Simulation summary

1. NbWTe3S, freestanding sheet: r2SCAN formation enthalpy -0.4 eV atom⁻¹
2. RuCoAl2 (P4/mmm), (110) surface, 10.3 Å film: r2SCAN+rVV10 near-Fermi-level density of states (DOS, window half-width ≈ 0.2 eV) 0.693 states/eV per atom
3. B1 strontium monotelluride, (110) facet, film 11.9 angstroms in thickness: PBE average nearest-neighbor distance 3.289 Å, z_max − z_min of the slab's atomic positions 9.616 Å, shortest interatomic distance 3.222 Å
4. magnesium metavanadate (C2/m), N_O center (3-fold site), N doping level: 16.7%: PBEsol0 calculated electronic gap between occupied and empty levels 3.178 eV, total spin magnetic moment of the cell 1 Bohr magnetons, max. atomic spin moment ms 0.612 Bohr magnetons
5. In3Ga3As5Sb (P3m1), V_As (q = 0) center (site 2 of 5), pure-element reservoirs, 48-atom supercell: PET-OMat-S (machine-learned potential) formation energy E_f 2.6 eV
6. zinc monoselenide, (110) facet, film 10.1 angstroms in thickness: AM05 ionization energy 5.8 eV [experiment: ionisation energy = 6.82 eV ((110) face, photothreshold)]
7. InGa3Al2N6 (Cm), neutral N vacancy (next to 1 Al, 1 Ga and 2 In), 36-atom cell: PBE average outward breathing displacement of the defect's nearest neighbours -0.071 Å, displacement d_max of the most displaced host atom 0.247 Å
8. InGa2P3 (Imm2), (010) facet, film 17.7 angstroms in thickness: PBE E_vac − E_CBM 4.3 eV
9. orthorhombic copper germanium selenide (Imm2), (010) facet, film 11.9 angstroms in thickness: PET-OMat-S (machine-learned potential) surface energy 0.3 J/m2
10. Sc2AlBiO6 (R3): PBEsol harmonic average of the effective mass of holes over crystal directions 1.775 m0, G_Hill 77.07 GPa, modulus of elasticity (Hill average) 199.7 GPa, elastic stiffness coefficient c11 302.3 GPa, elastic stiffness coefficient c12 146.4 GPa, elastic stiffness coefficient c13 96.09 GPa
11. Li10PNCl4 (Pm): PBE formation enthalpy -1.2 eV atom⁻¹
12. In2S3 (R-3m), sheet, 1 layer: r2SCAN+D3(BJ) ionization energy 7.2 eV
13. TaPO5 (P4/nmm), (100) facet, film 9.7 angstroms in thickness: PBEsol average nearest-neighbor distance 1.632 Å, z_max − z_min of the slab's atomic positions 9.155 Å, shortest interatomic distance 1.471 Å
14. BaFe2S3 (Cmcm), (110) surface, 6.8 Å film: PBE (remark: doubtful) near-Fermi-level density of states (DOS, window half-width ≈ 0.2 eV) 0.811 states/eV per atom
15. rock-salt LiCl (Fm-3m), Zn substituting for Li, 1 in 27: r2SCAN+D3(BJ)-ATM substitution energy 4.2 eV
16. In3PSb2 (Imm2), (010) facet, film 6.7 angstroms in thickness: PBEsol surface energy 0.5 J/m2
17. Cd4ZnTe5 (Imm2): r2SCAN (remark: doubtful: it includes the strain energy of another functional's geometry) formation enthalpy -0.6 eV atom⁻¹
18. BaCdPF (P4/nmm), (100) facet, film 4.3 angstroms in thickness: BLYP E_vac − E_CBM 2.0 eV
19. ordered Ga0.5Al0.5P (P3m1), (11-20) facet, film 7.7 angstroms in thickness: r2SCAN average nearest-neighbor distance 2.317 Å, z_max − z_min of the slab's atomic positions 6.137 Å, shortest interatomic distance 2.291 Å
20. Bi2Te3 (R-3m): HSE06@PBE calculated electronic band gap 0.5 eV [experiment: band gap = 0.15 eV (0 K)]
21. InGa3Sb3As (Amm2), V_Sb (q = 0) center (next to 2 Ga and 2 In), 32-atom host supercell: HSE06 (remark: doubtful: the step to a band edge, which was taken from another method's bands, may not hold here) calculated electronic gap between occupied and empty levels 0.000 eV
22. AlGaN2 (P3m1), Si substituting for Al (site 3 of 3), 1 in 12: PBEsol unit-cell edge length a 3.148 Å, c 15.31 Å, average distance from the dopant site to its 4 nearest neighbors 1.800 Å, ΔV/V (per-atom volumes) 0.245 %
23. CoFe (Cmmm), neutral Fe vacancy, 32-atom cell: PBEsol near-Fermi-level density of states (DOS, window half-width ≈ 0.4 eV) 0.904 states/eV per atom, degree of spin polarisation around EF -60.65 %, total spin magnetic moment of the cell 67.28 Bohr magnetons, max. atomic spin moment ms 2.682 Bohr magnetons
24. GeSi2N4 (Pm): optB86b-vdW calculated electronic band gap 3.7 eV
25. Th3Ge2 (P4/mbm), (101) surface, 3.6 Å film: r2SCAN surface energy 1.5 J/m2
26. GaAl2N3 (P3m1): PBEsol unit-cell edge length a 3.135 Å, c 15.18 Å
27. Al6PAs2Sb3 (Pm), neutral As vacancy (site 1 of 2), 48-atom cell, from the pure elements: optB86b-vdW (remark: doubtful: it includes the strain energy of another functional's geometry) formation energy E_f 3.3 eV
28. V2TaNbO8 (C222): vdW-DF-cx near-Fermi-level density of states (DOS, window half-width ≈ 0.4 eV) 0.512 states/eV per atom, degree of spin polarisation around EF 90.72 %, max. atomic spin moment ms 1.727 Bohr magnetons
29. Co2NiSi6 (Immm), (100) surface, 3.8 Å film: PBE near-Fermi-level density of states (DOS, window half-width ≈ 0.2 eV) 0.529 states/eV per atom
30. TiAlC2 (R-3m), (10-10) facet, film 5.3 angstroms in thickness: PBE calculated electronic band gap 0.0 eV
31. InGaSe2 (R3m): PET-MAD-S 1.6+D3(BJ) (machine-learned potential) (remark: without LO-TO splitting) maximum zone-center phonon frequency (no LO-TO splitting) 267 1/cm
32. InCuGa2O4 (P-6m2): PBEsol unit-cell edge length a 2.982 Å, c 12.23 Å